Calculated properties

* amorphous SiO2 (4.1 F nm⁻²), ligand transfer F* + GeCl4 → Cl* + GeFCl3, which hands Cl to a top Si atom (originally bonded to 3 O and 1 F), 1.45 nm² cell: transition-state theory on ωB97M-V//r2SCAN+rVV10 with a CCSD(T) cluster correction (remark: r2SCAN+rVV10 missed its lab check on barriers; one patch of a glass that a learned potential made; the surface is metastable, as it has a lower form) log10 of the reaction rate per free site (s⁻¹) from the gas at 1 Torr and 150 °C -21.2, log10 of the reaction rate per free site (s⁻¹) from the gas at 1 Torr and 250 °C -17.0, log10 of the reaction rate per free site (s⁻¹) from the gas at 1 Torr and 350 °C -14.1, log10(k/s⁻¹) from the adsorbed state at 150 °C -16.0, log10(k/s⁻¹) from the adsorbed state at 250 °C -10.6, log10(k/s⁻¹) from the adsorbed state at 350 °C -7.0